DFT results

Within ωB97X-D3(BJ), the transition state of the gas-phase ligand exchange NbBr5 + Al(N(CH3)2)3 → Nb(N(CH3)2)Br4 + Al(N(CH3)2)2Br (singlet path, step 2 of 2) is found to have an Al-Br bond distance (bond that forms during the reaction) of 2.38 Å and an Al-Br Mayer bond order (bond formed by the reaction) of 0.63.